Calculations on a Zn atom (neighbours O at 1.95, 2.01, 2.06, 2.09 and 2.30 Å; nearest metal Zn at 2.81 Å; 7.2 Å from the defect) at an O vacancy holding one H (charge 0; as H on metal; the missing O was bonded to 4 Zn; nearest metals Zn at 1.7 Å, Zn at 2.0 Å, Zn at 2.3 Å, Zn at 2.7 Å and Zn at 3.2 Å) in non-crystalline Ga-Zn oxide of metal composition Ga:Zn = 1:2 with HSE06 on r²SCAN geometries (remark: a learned potential made the glass; it may ionize in a larger cell; this form is never the stable one in HSE06) yield an atomic s spin population ρ_s in the PAW sphere of 0.003 electrons, an α minus β p-electron population in the atom's PAW sphere of 0.002 electrons and a d-projected spin population within the atomic PAW sphere of 0.001 electrons.